Computed values

Calculations on WMn2Pt (P4/mmm) (+1.6% uniaxial strain along [110]) with PBEsol yield a lattice constant a of 3.830 Å, a lattice constant c of 3.552 Å, a density of 15.58 g/cm³, a mean distance to the nearest neighbour of 2.612 Å, a shortest distance from Mn to its first shell of neighbours of 2.612 Å and a longest distance from Mn to its first shell of neighbours of 2.729 Å.

With PBEsol, we obtain for zinc-blende ZnS (F-43m) (-1% biaxial strain in the (110) plane) an energy relative to the unstrained cell of 2.265 meV/atom and a mean in-plane stress, positive in tension of -1.497 GPa.

With r2SCAN+D3(BJ)-ATM, we obtain for Na3LiSr2O4 (Cm) (+2% biaxial strain in the (100) plane, other dimensions held) a mean electronic relative permittivity of 3.119 and a long-wavelength refractive index (mean over directions) of 1.766.

With HSE06, we obtain for NaAgLiSb (P63mc) (+0.5% biaxial strain in the (0001) plane) a volume of 22.3 Å³/atom.